With DFT-r2SCAN, we obtain for (100) cleavage through a layer of substitutional In on Si sites in silicon (Si) (space group #227) (1 In per 4 primitive in-plane unit cells (planar density 1.69 × 10¹⁴ cm⁻²), electrically neutral cell, cleaved between layers initially 1.36 Å apart, In on the relaxed fracture surface) (remark: may be a surface state) an energy to raise an electron from the highest filled state to the vacuum level at the face with In of 4.74 eV. With DFT-r2SCAN, we obtain for decohesion at a (10-10) layer of interstitial nitrogen atoms in aluminum nitride (AlN) (space group #186) (wurtzite structure, 1.62 N per nm² or 1 per 4 primitive cells of the plane, neutral cell, cut between atomic planes 1.79 Å apart, with Al and N outermost on both sides, with N on the relaxed surface after cleaving) (remark: may depend on the slab's thickness; may be a surface state) an energy to raise an electron from the highest filled state to the vacuum level at the face with N of 5.08 eV. With DFT-r2SCAN, we obtain for the (110) surface of MgO (space group Fm-3m) (16.3 Å slab, relaxed in the 1×1 cell, cut between atomic planes 1.48 Å apart, with Mg and O outermost on both sides) (remark: may be a surface state) an E_vac − E_HOMO of 4.83 eV. Calculations on a (001) slab of gallium oxide (Ga2O3) (space group #12) (β-gallia-type structure, axes b < c < a, β = 104°, 17.0 Å slab, relaxed in the 1×1 cell, cut between atomic planes 0.71 Å apart, with O outermost on both sides) with DFT-r2SCAN (remark: may depend on the slab's thickness; may be a surface state) yield an E_vac − E_HOMO of 7.06 eV. Calculations on a (100) slab of magnesium aluminate (MgAl2O4) (space group #227) (spinel structure, 16.2 Å slab, relaxed in the 1×1 cell, a corrugated cut whose sides interlock by 0.22 Å, with O outermost on both sides) with DFT-r2SCAN (remark: the slab may have begun to change phase, so it may depend on the thickness; may be a surface state) yield an E_vac − E_HOMO of 7.57 eV. Calculations on a (0001) slab of molybdenum disulfide (MoS2) (space group #194) (2H polytype, 24.9 Å slab, relaxed in the 1×1 cell, cut between atomic planes 3.10 Å apart, with S outermost on both sides) with r2SCAN+rVV10 (remark: may be a surface state) yield an E_vac − E_HOMO of 5.55 eV.